Calculated properties

We ran HSE06 hybrid DFT on B11 AuTi and found that its density of states within about 0.2 eV of the Fermi energy is 0.402 states/eV per atom and its mean magnitude of the group velocity on the Fermi surface is 5.194 10⁵ m/s. We ran HSE06 hybrid DFT on a neutral As-on-Al antisite (site 1 of 3) in Ga4Al3AsSb6 (space group P1) (42-atom cell) and found that its calculated energy gap between occupied and unoccupied states is 0.000 eV. We ran HSE06 hybrid DFT on NbZr3N4 (space group R-3m, #166) and found that its density of states within about 0.2 eV of the Fermi energy is 0.293 states/eV per atom. We ran optB88-vdW on the (11-20) surface of BaRuPtO6 (space group P312) (5.3 Å film) (remark: doubtful: it includes the strain energy of another functional's geometry) and found that its γ_surf is 0.9 J/m2.